First-principles data

[transition-state theory on r2SCAN+rVV10] hydrogenated amorphous silicon carbide (SiC:H) with 42% H (modelled as Si40C44H60), reaction Si-CH3 + CH3OH → Si-OCH3 + CH4 of one molecule with one Si-CH3 bond, at one 1.87 Å bond picked for a low transition state, with the attacked Si bonded to 1 H and 3 C, and the leaving C to 3 H and 1 Si at angles of 107°, 112° and 114° to the bond (remark: not checked against measurements; the glass is a bond-switching model; no tunnelling or back reaction): log10 of the prefactor in s⁻¹ (including the zero-point term, 900 °C) = 13.1